First-principles data

Y4BiSb2As (P2/m)
functional: r²SCAN+rVV10
E_form: -1.4 eV atom⁻¹

Zr4InC2S (P-6m2)
functional: r²SCAN
E_form: -1.2 eV atom⁻¹

Cs2TcOBr5 (I4mm)
functional: r²SCAN+rVV10
E_form: -1.4 eV atom⁻¹

MoCoP2 (Pnma)
functional: r²SCAN
E_form: -0.6 eV atom⁻¹

MgHfNi2Bi2 (I-42d)
functional: r²SCAN
E_form: -0.4 eV atom⁻¹

C14H14AgClN4O4 (P-1)
functional: r²SCAN+rVV10
E_form: 0.0 eV atom⁻¹

K3TcO4 (Pmn21)
functional: r²SCAN
E_form: -1.7 eV atom⁻¹

Na4PuO5 (I4/m)
functional: r²SCAN+U
E_form: -2.3 eV atom⁻¹